Relaxed structures from a DFT study of As on N's site at the threading edge (a-type) dislocation in AlN (P63mc)

They can include metastable forms and reference structures, such as a clean host or a free molecule. Learned potentials proposed many of the starting structures, and made any amorphous part.

The defect in the dipole's cell (Al340AsN339, charge +2), relaxed in r2SCAN:
680
Lattice="26.4386 0 -0.0002 1.6211 26.9622 -0.0001 0 0 9.9566" pbc="T T T"
Al 18.804 24.586 0
As 20.709 21.02 1.633
N 8.972 9.044 1.817
N 20.728 19.056 1.801
N 18.941 0.147 1.915
N 22.224 0.151 1.909
N 15.622 0.316 1.907
N 25.541 0.294 1.903
N 2.419 0.461 1.898
N 12.299 0.534 1.904
N 5.726 0.617 1.899
N 9.008 0.661 1.902
N 20.585 2.8 1.901
N 23.826 2.837 1.899
N 17.344 2.864 1.903
N 0.67 2.963 1.897
N 14.048 3.036 1.901
N 3.987 3.131 1.898
N 7.345 3.317 1.901
N 10.694 3.27 1.901
N 19.02 5.495 1.894
N 22.195 5.475 1.892
N 25.386 5.535 1.892
N 15.821 5.6 1.897
N 2.181 5.672 1.896
N 12.545 5.809 1.902
N 5.485 5.891 1.905
N 9.001 6.229 1.929
N 20.658 8.179 1.882
N 23.72 8.194 1.881
N 17.615 8.255 1.882
N 26.77 8.299 1.88
N 14.621 8.421 1.878
N 3.328 8.488 1.875
N 11.738 8.695 1.854
N 6.192 8.777 1.851
N 19.2 10.936 1.874
N 22.18 10.891 1.872
N 25.16 10.967 1.872
N 1.667 11.147 1.872
N 16.256 11.095 1.875
N 13.353 11.328 1.869
N 4.571 11.391 1.865
N 7.476 11.616 1.851
N 10.469 11.591 1.853
N 20.698 13.613 1.866
N 23.641 13.634 1.864
N 17.777 13.766 1.872
N 26.565 13.812 1.869
N 3.038 14.041 1.87
N 14.871 13.99 1.874
N 5.972 14.236 1.864
N 11.956 14.208 1.867
N 8.968 14.293 1.863
N 22.148 16.297 1.852
N 19.273 16.421 1.865
N 25.046 16.461 1.864
N 1.512 16.703 1.872
N 16.378 16.653 1.879
N 4.461 16.883 1.871
N 13.452 16.86 1.876
N 7.457 16.974 1.871
N 10.468 16.967 1.872
N 23.496 19.089 1.852
N 17.93 19.292 1.887
N 26.355 19.355 1.872
N 2.885 19.525 1.877
N 15.013 19.509 1.882
N 5.913 19.633 1.877
N 12.01 19.63 1.881
N 8.966 19.671 1.878
N 24.36 21.913 1.89
N 16.89 22.073 1.911
N 27.527 22.102 1.891
N 4.248 22.239 1.888
N 13.707 22.248 1.895
N 7.405 22.32 1.887
N 10.555 22.325 1.89
N 22.2 24.39 1.939
N 18.843 24.531 1.936
N 25.618 24.592 1.91
N 2.491 24.768 1.898
N 15.487 24.785 1.907
N 5.756 24.909 1.895
N 12.22 24.937 1.899
N 8.991 24.976 1.895
Al 18.955 1.987 2.483
Al 22.216 1.976 2.48
Al 15.659 2.139 2.479
Al 25.5 2.091 2.48
Al 2.365 2.252 2.478
Al 12.33 2.347 2.478
Al 5.693 2.42 2.477
Al 9.008 2.477 2.477
Al 20.603 4.612 2.479
Al 23.805 4.642 2.478
Al 17.397 4.677 2.479
Al 0.597 4.755 2.478
Al 14.142 4.837 2.479
Al 3.874 4.918 2.48
Al 7.248 5.113 2.495
Al 10.8 5.062 2.501
Al 19.11 7.297 2.479
Al 22.194 7.275 2.478
Al 25.282 7.333 2.478
Al 16.052 7.399 2.481
Al 1.907 7.462 2.48
Al 4.895 7.65 2.482
Al 13.053 7.581 2.481
Al 10.207 7.887 2.483
Al 7.694 7.952 2.496
Al 17.679 10.048 2.477
Al 20.678 9.968 2.477
Al 23.694 9.984 2.475
Al 26.691 10.093 2.475
Al 14.724 10.219 2.475
Al 3.204 10.282 2.473
Al 6.098 10.543 2.47
Al 11.82 10.475 2.469
Al 8.964 10.742 2.468
Al 19.197 12.713 2.475
Al 22.179 12.665 2.473
Al 25.156 12.748 2.472
Al 1.653 12.938 2.471
Al 16.255 12.883 2.474
Al 13.344 13.113 2.472
Al 4.564 13.171 2.47
Al 10.439 13.34 2.473
Al 7.482 13.362 2.472
Al 20.684 15.366 2.476
Al 23.653 15.396 2.469
Al 17.752 15.538 2.474
Al 26.573 15.595 2.47
Al 3.043 15.828 2.471
Al 14.847 15.773 2.476
Al 5.982 16.005 2.473
Al 11.927 15.978 2.475
Al 8.958 16.059 2.474
Al 22.158 18.025 2.472
Al 19.253 18.162 2.483
Al 25.017 18.23 2.467
Al 16.39 18.428 2.482
Al 1.461 18.491 2.473
Al 13.467 18.639 2.479
Al 4.431 18.663 2.473
Al 10.472 18.744 2.475
Al 7.447 18.751 2.474
Al 23.082 20.76 2.55
Al 18.265 20.994 2.543
Al 26.044 21.119 2.471
Al 2.719 21.302 2.472
Al 15.206 21.281 2.472
Al 5.849 21.415 2.472
Al 12.095 21.411 2.475
Al 8.975 21.453 2.474
Al 24.039 23.671 2.49
Al 17.059 23.865 2.487
Al 27.343 23.876 2.478
Al 4.163 24.022 2.475
Al 13.798 24.037 2.479
Al 7.386 24.108 2.474
Al 10.587 24.115 2.476
Al 22.224 26.283 2.484
Al 18.855 26.412 2.476
Al 25.552 26.386 2.484
Al 2.427 26.554 2.479
Al 15.526 26.594 2.481
Al 5.724 26.701 2.476
Al 12.241 26.74 2.477
Al 8.991 26.776 2.476
Al 20.496 23.891 2.605
N 7.669 7.844 4.342
N 10.243 7.806 4.339
N 6.102 10.511 4.348
N 8.962 10.711 4.324
N 7.489 13.342 4.346
N 10.431 13.321 4.348
N 23.667 15.366 4.346
N 22.152 17.95 4.316
N 19.303 18.165 4.345
N 25.006 18.209 4.342
N 18.953 1.989 4.395
N 22.208 1.98 4.391
N 25.494 2.111 4.388
N 15.66 2.158 4.389
N 2.362 2.277 4.387
N 5.695 2.444 4.391
N 12.33 2.369 4.393
N 9.01 2.497 4.392
N 20.604 4.617 4.383
N 17.402 4.684 4.384
N 23.801 4.65 4.381
N 0.59 4.771 4.381
N 3.866 4.937 4.386
N 14.149 4.854 4.386
N 7.256 5.138 4.394
N 10.786 5.094 4.39
N 19.115 7.293 4.371
N 22.193 7.274 4.371
N 25.274 7.33 4.369
N 16.067 7.388 4.369
N 1.889 7.452 4.366
N 4.861 7.622 4.359
N 13.084 7.557 4.361
N 17.674 10.035 4.365
N 20.675 9.96 4.365
N 23.694 9.975 4.363
N 26.695 10.078 4.362
N 14.719 10.2 4.363
N 3.208 10.262 4.36
N 11.817 10.45 4.351
N 19.184 12.7 4.36
N 22.178 12.654 4.358
N 25.168 12.729 4.356
N 1.667 12.918 4.359
N 16.242 12.868 4.363
N 13.332 13.096 4.36
N 4.578 13.15 4.356
N 20.673 15.347 4.353
N 17.743 15.53 4.359
N 26.585 15.576 4.356
N 3.053 15.811 4.36
N 14.843 15.764 4.365
N 5.99 15.992 4.357
N 8.959 16.048 4.356
N 11.922 15.966 4.36
N 16.437 18.44 4.369
N 1.453 18.479 4.365
N 13.485 18.633 4.371
N 4.429 18.656 4.365
N 7.45 18.747 4.365
N 10.479 18.739 4.367
N 22.918 20.743 4.392
N 25.985 21.12 4.385
N 2.698 21.307 4.38
N 15.251 21.286 4.378
N 5.844 21.421 4.376
N 12.112 21.415 4.379
N 8.981 21.458 4.376
N 23.986 23.69 4.409
N 17.07 23.889 4.398
N 27.32 23.893 4.392
N 4.155 24.04 4.385
N 13.811 24.048 4.391
N 7.387 24.123 4.383
N 10.594 24.127 4.384
N 22.192 26.244 4.403
N 18.861 26.412 4.387
N 25.535 26.404 4.398
N 2.419 26.578 4.39
N 15.532 26.616 4.395
N 5.724 26.725 4.388
N 8.994 26.795 4.388
N 12.246 26.758 4.39
N 18.44 21.087 4.461
N 20.43 23.607 4.467
Al 12.547 5.823 4.939
Al 5.466 5.9 4.937
Al 8.975 6.294 4.861
Al 8.969 8.986 4.939
Al 23.488 19.052 4.945
Al 18.937 0.196 4.977
Al 22.236 0.187 4.973
Al 25.55 0.328 4.971
Al 15.598 0.377 4.973
Al 2.422 0.493 4.967
Al 5.725 0.642 4.964
Al 12.282 0.573 4.968
Al 9 0.685 4.964
Al 20.589 2.831 4.969
Al 17.34 2.9 4.967
Al 23.833 2.865 4.966
Al 0.674 2.992 4.964
Al 14.037 3.075 4.962
Al 3.986 3.16 4.961
Al 7.341 3.343 4.955
Al 10.686 3.307 4.955
Al 19.024 5.511 4.963
Al 22.199 5.49 4.963
Al 15.826 5.616 4.957
Al 25.386 5.55 4.96
Al 2.171 5.686 4.955
Al 17.616 8.248 4.964
Al 20.66 8.176 4.964
Al 23.722 8.191 4.963
Al 26.77 8.292 4.962
Al 14.624 8.406 4.963
Al 3.322 8.473 4.961
Al 6.197 8.737 4.953
Al 11.733 8.664 4.952
Al 19.193 10.917 4.966
Al 22.183 10.874 4.965
Al 25.171 10.947 4.962
Al 1.68 11.126 4.961
Al 16.242 11.072 4.964
Al 13.336 11.302 4.96
Al 4.585 11.365 4.959
Al 7.484 11.586 4.957
Al 10.452 11.56 4.957
Al 20.692 13.577 4.968
Al 23.66 13.599 4.964
Al 17.757 13.734 4.967
Al 26.586 13.785 4.96
Al 3.058 14.016 4.96
Al 14.848 13.962 4.964
Al 5.985 14.213 4.959
Al 11.934 14.183 4.962
Al 8.963 14.274 4.959
Al 22.174 16.213 4.968
Al 19.258 16.358 4.976
Al 25.067 16.43 4.959
Al 16.361 16.627 4.971
Al 1.529 16.677 4.962
Al 13.433 16.835 4.968
Al 4.472 16.864 4.963
Al 7.459 16.96 4.962
Al 10.459 16.951 4.964
Al 17.973 19.261 4.997
Al 26.345 19.328 4.966
Al 2.883 19.511 4.967
Al 15.019 19.489 4.979
Al 5.912 19.627 4.966
Al 12.008 19.619 4.97
Al 8.964 19.664 4.966
Al 24.29 21.883 4.967
Al 16.832 22.114 4.987
Al 27.51 22.103 4.968
Al 4.244 22.246 4.968
Al 7.403 22.327 4.967
Al 10.551 22.331 4.968
Al 13.697 22.253 4.972
Al 22.278 24.434 5.003
Al 25.629 24.615 4.98
Al 18.728 24.655 4.995
Al 2.494 24.792 4.971
Al 15.449 24.83 4.98
Al 5.757 24.929 4.967
Al 8.987 24.994 4.967
Al 12.206 24.959 4.97
Al 20.809 18.825 5.095
Al 19.945 21.968 5.252
N 11.738 8.697 6.832
N 6.193 8.776 6.829
N 8.972 9.044 6.795
N 25.162 10.962 6.85
N 13.353 11.328 6.847
N 4.572 11.39 6.843
N 7.476 11.616 6.829
N 10.469 11.591 6.831
N 20.697 13.607 6.845
N 23.647 13.622 6.842
N 26.57 13.804 6.847
N 3.04 14.04 6.848
N 5.973 14.236 6.843
N 11.956 14.209 6.846
N 8.968 14.293 6.841
N 22.165 16.259 6.83
N 19.268 16.418 6.849
N 25.059 16.44 6.841
N 4.463 16.883 6.849
N 7.458 16.974 6.849
N 23.533 19.011 6.802
N 17.94 19.294 6.849
N 22.216 0.148 6.889
N 18.935 0.155 6.896
N 15.611 0.341 6.887
N 25.538 0.291 6.881
N 2.417 0.461 6.877
N 12.294 0.542 6.882
N 5.725 0.617 6.877
N 9.006 0.662 6.88
N 20.585 2.803 6.879
N 23.824 2.836 6.878
N 17.343 2.869 6.881
N 0.669 2.962 6.876
N 14.044 3.044 6.879
N 3.987 3.131 6.876
N 7.344 3.318 6.879
N 10.692 3.272 6.879
N 19.02 5.497 6.872
N 22.196 5.475 6.87
N 25.386 5.534 6.871
N 15.82 5.601 6.875
N 2.181 5.671 6.874
N 12.543 5.812 6.88
N 5.485 5.89 6.883
N 9.001 6.23 6.908
N 20.658 8.178 6.86
N 23.72 8.192 6.859
N 17.615 8.255 6.86
N 26.771 8.297 6.858
N 14.621 8.422 6.856
N 3.329 8.487 6.853
N 19.2 10.935 6.852
N 22.18 10.888 6.851
N 1.669 11.144 6.85
N 16.255 11.095 6.853
N 17.775 13.767 6.851
N 14.871 13.991 6.852
N 1.516 16.701 6.851
N 16.377 16.657 6.857
N 13.451 16.86 6.854
N 10.468 16.967 6.85
N 20.791 19.058 6.856
N 26.361 19.349 6.854
N 2.889 19.526 6.854
N 15.017 19.512 6.864
N 5.914 19.634 6.855
N 12.011 19.63 6.859
N 8.966 19.671 6.857
N 24.337 21.899 6.864
N 16.815 22.107 6.863
N 27.524 22.101 6.866
N 4.248 22.239 6.866
N 13.693 22.25 6.871
N 7.404 22.32 6.865
N 10.552 22.326 6.867
N 22.203 24.395 6.907
N 18.766 24.628 6.886
N 25.609 24.581 6.892
N 2.489 24.766 6.877
N 15.469 24.802 6.888
N 5.755 24.909 6.873
N 12.215 24.94 6.878
N 8.99 24.977 6.874
N 19.954 21.952 7.12
Al 6.099 10.543 7.449
Al 11.82 10.476 7.447
Al 8.964 10.742 7.446
Al 1.657 12.934 7.449
Al 4.566 13.171 7.449
Al 26.583 15.584 7.449
Al 3.046 15.827 7.45
Al 22.15 17.997 7.44
Al 19.307 18.196 7.445
Al 18.235 21.04 7.411
Al 20.418 23.785 7.437
Al 18.955 1.989 7.461
Al 22.213 1.973 7.46
Al 15.655 2.15 7.46
Al 25.498 2.089 7.458
Al 2.365 2.251 7.457
Al 5.692 2.42 7.455
Al 12.328 2.352 7.457
Al 9.007 2.478 7.455
Al 20.604 4.612 7.457
Al 23.805 4.641 7.456
Al 17.398 4.679 7.458
Al 0.597 4.754 7.457
Al 14.14 4.841 7.458
Al 3.874 4.917 7.458
Al 7.247 5.113 7.474
Al 10.798 5.064 7.48
Al 19.11 7.297 7.458
Al 22.194 7.275 7.456
Al 25.282 7.332 7.457
Al 16.052 7.4 7.459
Al 1.907 7.46 7.458
Al 4.895 7.649 7.46
Al 13.052 7.583 7.46
Al 10.207 7.888 7.461
Al 7.694 7.952 7.474
Al 17.678 10.048 7.456
Al 20.678 9.968 7.455
Al 23.694 9.982 7.454
Al 26.693 10.09 7.454
Al 14.723 10.219 7.453
Al 3.205 10.281 7.452
Al 19.195 12.712 7.454
Al 22.18 12.662 7.451
Al 25.161 12.741 7.45
Al 16.254 12.884 7.453
Al 13.344 13.114 7.45
Al 10.439 13.34 7.451
Al 7.483 13.362 7.451
Al 20.683 15.363 7.451
Al 23.663 15.38 7.45
Al 17.753 15.543 7.455
Al 14.848 15.775 7.455
Al 5.983 16.005 7.451
Al 11.927 15.979 7.454
Al 8.959 16.059 7.452
Al 25.041 18.199 7.454
Al 16.406 18.435 7.463
Al 1.47 18.49 7.451
Al 13.469 18.64 7.457
Al 4.433 18.664 7.452
Al 10.472 18.744 7.454
Al 7.448 18.751 7.452
Al 23.162 20.641 7.495
Al 26.052 21.114 7.454
Al 2.72 21.302 7.45
Al 15.191 21.29 7.463
Al 5.849 21.415 7.451
Al 12.089 21.412 7.455
Al 8.974 21.453 7.452
Al 24.012 23.666 7.475
Al 17.046 23.887 7.468
Al 27.339 23.875 7.457
Al 4.162 24.022 7.453
Al 13.792 24.04 7.459
Al 7.385 24.108 7.453
Al 10.585 24.116 7.455
Al 22.209 26.263 7.469
Al 18.842 26.427 7.473
Al 25.545 26.381 7.462
Al 2.425 26.552 7.457
Al 15.521 26.605 7.461
Al 5.724 26.701 7.454
Al 12.239 26.743 7.456
Al 8.99 26.777 7.454
Al 20.055 21.818 9.153
N 19.115 7.292 9.35
N 22.192 7.273 9.35
N 25.274 7.33 9.348
N 16.067 7.388 9.347
N 1.889 7.452 9.345
N 4.861 7.622 9.338
N 13.084 7.556 9.339
N 7.669 7.844 9.32
N 10.242 7.806 9.317
N 17.674 10.035 9.343
N 20.675 9.96 9.343
N 23.694 9.975 9.342
N 26.695 10.078 9.341
N 14.719 10.2 9.341
N 3.208 10.262 9.339
N 11.817 10.449 9.33
N 6.102 10.511 9.326
N 8.962 10.711 9.302
N 19.184 12.7 9.339
N 22.177 12.655 9.337
N 25.168 12.729 9.336
N 1.667 12.918 9.338
N 16.241 12.867 9.341
N 4.578 13.15 9.334
N 13.331 13.095 9.338
N 7.489 13.342 9.324
N 10.431 13.32 9.326
N 20.672 15.35 9.331
N 23.665 15.367 9.33
N 17.742 15.53 9.341
N 26.586 15.574 9.336
N 3.054 15.81 9.338
N 14.841 15.762 9.344
N 5.99 15.991 9.335
N 8.959 16.048 9.335
N 11.921 15.965 9.338
N 22.165 17.951 9.305
N 19.278 18.166 9.323
N 25.012 18.205 9.332
N 1.458 18.478 9.342
N 13.479 18.632 9.348
N 4.43 18.656 9.344
N 7.449 18.747 9.344
N 10.477 18.739 9.345
N 22.978 20.72 9.282
N 18.32 21.05 9.294
N 18.952 1.987 9.374
N 22.208 1.979 9.371
N 25.493 2.111 9.366
N 15.662 2.15 9.373
N 2.362 2.277 9.365
N 5.695 2.444 9.369
N 12.331 2.367 9.372
N 9.01 2.497 9.37
N 20.603 4.616 9.362
N 23.801 4.65 9.36
N 17.402 4.682 9.363
N 0.59 4.771 9.359
N 3.866 4.937 9.364
N 14.15 4.851 9.365
N 7.256 5.138 9.372
N 10.787 5.093 9.369
N 16.424 18.433 9.352
N 25.999 21.123 9.363
N 2.701 21.307 9.358
N 15.24 21.292 9.374
N 5.845 21.421 9.355
N 12.11 21.416 9.359
N 8.98 21.459 9.355
N 20.446 23.653 9.366
N 23.972 23.686 9.393
N 17.089 23.88 9.39
N 27.319 23.894 9.371
N 4.155 24.04 9.364
N 13.813 24.049 9.371
N 7.387 24.123 9.361
N 10.595 24.128 9.363
N 22.195 26.244 9.391
N 18.863 26.39 9.394
N 25.534 26.403 9.374
N 2.419 26.578 9.368
N 15.534 26.612 9.376
N 5.724 26.725 9.366
N 8.995 26.795 9.366
N 12.246 26.758 9.369
Al 8.975 6.294 9.839
Al 18.939 0.189 9.949
Al 22.233 0.182 9.946
Al 25.549 0.327 9.948
Al 15.606 0.36 9.948
Al 2.422 0.493 9.945
Al 5.725 0.642 9.942
Al 12.285 0.568 9.946
Al 9.001 0.685 9.942
Al 20.589 2.828 9.946
Al 17.341 2.897 9.945
Al 23.833 2.864 9.943
Al 0.673 2.992 9.942
Al 14.04 3.071 9.941
Al 3.986 3.16 9.939
Al 7.341 3.343 9.933
Al 10.687 3.305 9.933
Al 19.024 5.51 9.941
Al 22.199 5.489 9.941
Al 15.826 5.615 9.936
Al 25.386 5.55 9.938
Al 2.171 5.686 9.933
Al 12.548 5.821 9.918
Al 5.466 5.9 9.915
Al 17.616 8.247 9.943
Al 20.66 8.175 9.942
Al 23.722 8.191 9.941
Al 26.77 8.292 9.94
Al 14.624 8.406 9.941
Al 3.322 8.473 9.94
Al 6.197 8.737 9.932
Al 11.733 8.663 9.931
Al 8.969 8.986 9.917
Al 19.193 10.917 9.944
Al 22.183 10.875 9.942
Al 25.171 10.947 9.941
Al 1.68 11.126 9.939
Al 16.242 11.071 9.942
Al 13.336 11.302 9.938
Al 4.585 11.364 9.937
Al 7.484 11.586 9.935
Al 10.452 11.56 9.935
Al 20.692 13.58 9.944
Al 23.658 13.599 9.942
Al 17.757 13.735 9.943
Al 26.586 13.784 9.939
Al 3.058 14.016 9.938
Al 14.848 13.961 9.942
Al 5.985 14.213 9.938
Al 11.934 14.182 9.94
Al 8.963 14.273 9.937
Al 22.17 16.221 9.944
Al 19.258 16.37 9.941
Al 25.068 16.428 9.941
Al 16.359 16.627 9.947
Al 1.53 16.677 9.94
Al 13.433 16.835 9.945
Al 4.473 16.864 9.941
Al 7.459 16.96 9.941
Al 10.458 16.951 9.942
Al 20.799 18.909 9.916
Al 23.497 19.058 9.932
Al 17.954 19.289 9.947
Al 26.352 19.33 9.943
Al 2.885 19.512 9.946
Al 5.913 19.627 9.945
Al 12.006 19.619 9.948
Al 8.963 19.665 9.945
Al 24.295 21.878 9.935
Al 16.868 22.088 9.949
Al 27.515 22.105 9.95
Al 4.245 22.247 9.947
Al 7.403 22.328 9.945
Al 10.55 22.332 9.947
Al 22.223 24.412 9.945
Al 2.494 24.793 9.949
Al 5.757 24.929 9.946
Al 8.988 24.994 9.945
Al 12.209 24.958 9.948
Al 15.012 19.49 9.952
Al 13.696 22.254 9.952
Al 25.622 24.614 9.954
Al 15.465 24.819 9.953
